Computed values

When the (110) facet of GaCdNO in Pca2_1 (8.9 Å thick) is calculated with optB86b-vdW (remark: doubtful: it includes the strain energy of another functional's geometry), the surface energy is 1.64 J/m2.

We ran DFT-LDA on Zr2ThO6 in C2/m (remark: doubtful: it includes the strain energy of another functional's geometry) and found that its formation energy is -3.93 eV/atom.

We ran DFT (PBEsol) on Co on the Ni site in Ni2Pd2GeSi in P4mm (sublattice concentration 1/8) and found that its density of states within about 0.4 eV of the Fermi level is 0.198 states/eV per atom.

We ran hybrid DFT (HSE06) on the (010) surface of CuTiGe in Pnma (3.8 Å film) and found that its calculated band gap is 0.00 eV.

We ran DFT (r2SCAN) on Sn3SiGe4C8 in Fmm2 and found that its formation energy is 0.43 eV/atom.

When YPd3Au4 in C2/m is calculated with DFT (r2SCAN), the lattice constant a is 5.869 Å, the lattice constant b is 5.869 Å and the lattice constant c is 8.626 Å.

When Cd on the In site in In3Ti5 in P6_3/mcm (sublattice concentration 1/12) is calculated with hybrid DFT (HSE06) (remark: doubtful: it includes the strain energy of another functional's geometry), the substitution energy is 1.05 eV.

When Al6PdGe2 in P31m is calculated with DFT (r2SCAN), the density of states within about 0.4 eV of the Fermi level is 0.297 states/eV per atom.

When a neutral Sc vacancy (site 3 of 3) in Zn4Sc3La in P4/mmm (32-atom host supercell) is calculated with DFT (PBEsol), the density of states within about 0.4 eV of the Fermi level is 0.974 states/eV per atom.

We ran SG4 on a neutral Sb vacancy in Ni9SiSb2 in P4/mmm (48-atom supercell, referenced to the pure elements) (remark: doubtful: it includes the strain energy of another functional's geometry) and found that its formation energy is 2.46 eV.

When a neutral W vacancy in Co9WTa2 in P4/mmm (48-atom host supercell) is calculated with DFT (r2SCAN), the mean outward shift of the defect site's first shell of neighbours is -0.040 Å and the largest shift of a host atom is 0.080 Å.

When Mg2Cu4SiGeSe8 in Amm2 is calculated with DFT-LDA, the hole mass (harmonic mean over directions) is 0.227 m_e.

When the (001) facet of TiZrGe in I4/mmm (7.4 Å thick) is calculated with hybrid DFT (HSE06), the density of states within about 0.2 eV of the Fermi level is 0.724 states/eV per atom.

When MgBe2Zn2S5 in R3m is calculated with DFT (PBEsol), the bulk modulus is 78 GPa.

We ran DFT-LDA on Bi2GaZr3TaHf2 in Amm2 (remark: doubtful: the reference from which the result counts may be unsound) and found that its energy of mixing from Hf3Zr3GaBi2 and Ta3Zr3GaBi2 in the P-62m structure is -3.307 meV/atom.

When a neutral S vacancy (4-fold site) in picotpaulite (TlFe2S3) (24-atom host supercell) is calculated with hybrid DFT (HSE06) (remark: doubtful: the cells may be in different spin or electronic states, so their differences needn't come from the stated change), the net spin moment of the cell is 30 μB.

We ran DFT (PBEsol) on a (010) film of SrWO4 (about 12 Å thick (on the ordered crystal's own axes)) and found that its calculated smallest direct gap is 3.873 eV.

When the (110) surface of Ba2MgSO6 in Fm-3m (11.0 Å film) is calculated with optB88-vdW, the calculated band gap is 1.24 eV.

We ran WC on AlGa3Rh4La2 in C222 and found that its density of states within about 0.4 eV of the Fermi level is 0.563 states/eV per atom.

When TiHfS2Se2 in Pm is calculated with r2SCAN+D3(BJ), the lattice constant a is 5.988 Å, the lattice constant b is 3.584 Å, the lattice constant c is 6.204 Å, the density is 5.592 g/cm³, the mean distance to the nearest neighbour is 2.494 Å and the β of the conventional cell is 90.72 °.

We ran hybrid DFT (HSE06) on a neutral Cd-on-Hg antisite defect in ordered Cd0.75Hg0.25Te in Pmm2 (32-atom host supercell) and found that its calculated widest gap near the Fermi level is 1.166 eV and its calculated gap between filled and empty levels is 1.166 eV. In experiments on Cd0.75Hg0.25Te (alloy, F-43m), the optical gap is 1.15 eV (film, electrodeposited as x = 0.72, annealed at 300 C with Hg loss, optical absorption).

We ran DFT (r2SCAN) on Zn on the Ag site (4-fold site) in Al4Ag6Y in P-6m2 (sublattice concentration 1/18) and found that its lattice constant a is 7.350 Å, its lattice constant c is 4.230 Å, its mean distance from the doped site to its 4 nearest neighbours is 2.616 Å and its change in volume per atom is -0.504 %.

When In on the Ru site in RuLaBa2O6 in R-3 (sublattice concentration 1/4) is calculated with DFT (r2SCAN) (remark: not the ground state), the substitution energy is 1.90 eV.

When As substituting for S in KAuCdS2 in P2/c (1 in 12) is calculated with DFT (r2SCAN), the net spin moment of the cell is 1 μB and the largest spin moment on one atom is 0.306 μB.